First-principles data

Q: What does hybrid DFT (HSE06) give for the (110) facet of cubic Y2Ru2O7 in Fd-3m (outermost layer half a plane of YRu, subsurface 2 O, from the bulk band edges)?
A: The electron affinity is 3.74 eV.

Q: What does r²SCAN+rVV10 give for the (110) facet of tetragonal Cu2CdGeTe4 in I-42m (outermost layer Te, subsurface 2 Cu, from the bulk band edges)?
A: The electron affinity is 5.06 eV.

Q: What does hybrid DFT (HSE06) give for the (001) facet of monoclinic Pb2NbO2(SeO3)2Cl in P2_1 (outermost layer Cl, subsurface Pb and O, from the bulk band edges)?
A: The electron affinity is 4.03 eV.

Task: estimate the hybrid DFT (HSE06) result for the (011) surface of Ba6Mg7F26 in Immm (ending in F over Mg, from the bulk band edges).
Answer: electron affinity 0.07 eV